Computed values

According to transition-state theory on RPBE//r²SCAN+rVV10, the reaction O-InMe2* + H → O-InMe* + CH4 (ligand's removal by a hydrogen atom; following O-H* + InMe3 → O-InMe2* + CH4; the grafted In is bonded to one O and one OH of the surface) on SiO2(101) (α-cristobalite, 4.9 single silanols/nm²) (1.63 nm² cell) (remark: not checked against measurements; a lower path may exist; an electron probably moves, or a bond changes, on adsorption; the surface has already gained unpaired spins) has a log10 of the rate constant of crossing the barrier in s⁻¹ (from the adsorbed state, 100 °C) of 9.6, a log10 of the rate constant of crossing the barrier in s⁻¹ (from the adsorbed state, 200 °C) of 10.2, a log10 of the rate constant of crossing the barrier in s⁻¹ (from the adsorbed state, 300 °C) of 10.5 and a log10 of the rate constant of crossing the barrier in s⁻¹ (from the adsorbed state, 400 °C) of 10.8.